DFT results

Cd5HgS3Se3 in Cm, +1% biaxial strain in the (001) plane
functional: HSE06@PBE
calculated smallest direct gap: 1.378 eV

N₂NbTi in P2/m, +0.8% biaxial strain in the (001) plane
functional: PET-OMat-S (machine-learned potential)
volume: 10.4 Å³/atom

NbO₄Ru in Cmmm, +2.4% biaxial strain in the (001) plane
functional: GGA-PBE
density of states within about 0.2 eV of the Fermi level: 0.514 states/eV per atom
spin polarisation near the Fermi level: -42.55 %
largest spin moment on one atom: 0.870 μB
energy relative to the unstrained cell: 12.70 meV/atom
mean in-plane stress, positive in tension: 7.616 GPa

KLiO₆Ta₂ in C2, +2% biaxial strain in the (010) plane
functional: GGA-PBEsol
longest distance from K to its first shell of neighbours: 3.248 Å
strain normal to the (010) plane: -1.403 %

CoFe₂Mn in P2/m, +1% biaxial strain in the (001) plane
functional: GGA-PBE
longest distance from Fe to its first shell of neighbours: 2.484 Å
strain normal to the (001) plane: -0.765 %

CSi₇ in P3m1, +0.8% uniaxial strain along [11-20]
functional: PET-MAD-S 1.6 (machine-learned potential)
energy relative to the unstrained cell: 0.520 meV/atom
uniaxial stress, positive in tension: 1.185 GPa

GeN₂OSi in Cm
functional: mBJ
calculated band gap: 4.81 eV

Re₂Ta in I4/mmm
functional: rSCAN
density of states within about 0.2 eV of the Fermi level: 0.610 states/eV per atom
mean Fermi velocity: 6.696 10⁵ m/s